| compound | functional | remark | result |
|---|---|---|---|
| Cmcm CrB(010) deposited on Im-3m W(110), fit 2 | r2SCAN+rVV10 | - | work of separation 6.02 J/m²; shortest distance across 2.11 Å; contact potential -0.00416 eV |
| Im-3m Fe(110) deposited on F-43m BP(110), fit 2 | r2SCAN+rVV10 | this method failed a lab check: work of separation | work of separation 3.42 J/m² |
| Pnma Pd3B(010) deposited on I4/mcm Mo2B(101), fit 2 | r2SCAN+rVV10 | - | work of separation 3.86 J/m²; shortest distance across 2.18 Å; contact potential 0.272 eV |
| I-42m Cu2ZnGeSe4(001) deposited on P21/m HfSe3(001) | r2SCAN+rVV10 | - | work of separation 0.380 J/m²; shortest distance across 2.41 Å; interface dipole -0.210 eV |
| Fm-3m Ag(111) deposited on I-4 Ti3Ge(110) | r2SCAN+rVV10 | - | work of separation 2.30 J/m²; shortest distance across 2.72 Å; contact potential 0.708 eV |
| Pn-3m Cu2O(110) deposited on Imma Zn2SnO4(010) [spinel (110)] | r2SCAN+rVV10 | - | work of separation 1.50 J/m²; shortest distance across 1.97 Å; interface dipole -0.575 eV |
| Fdd2 Ba3P4(010) on Fm-3m BaS(100) | r2SCAN+rVV10 | - | work of separation 0.478 J/m²; shortest distance across 3.07 Å; interface dipole 0.327 eV |
| Fm-3m K2SnCl6(111) on P-3m1 La2O2S(0001) | r2SCAN+rVV10 | - | work of separation 0.472 J/m²; shortest distance across 2.68 Å; interface dipole -0.0776 eV |
| Pmc21 AlGaN2(010) [wurtzite (10-10)] deposited on Imma Zn2SnO4(101) [spinel (111)] | r2SCAN+rVV10 | - | work of separation 2.12 J/m²; shortest distance across 1.88 Å; interface dipole 0.360 eV |
| V(110) on a polar orthorhombic hafnia-structured HfO2(110) substrate | r2SCAN+rVV10 | this method failed a lab check: a work of adhesion's change between two substrates | work of separation 2.50 J/m²; work of adhesion (at most twice the metal's surface energy) 2.50 J/m²; contact angle 98.4 degrees |
| Fm-3m Pt(111) deposited on P-3m1 Pd3P2S8(0001) | r2SCAN+rVV10 | this method failed a lab check: work of separation | work of separation 1.64 J/m² |
| Pca21 HfO2(100) deposited on I41/a CaMoO4(001) | r2SCAN+rVV10 | - | work of separation 2.18 J/m²; shortest distance across 2.24 Å; interface dipole 0.663 eV |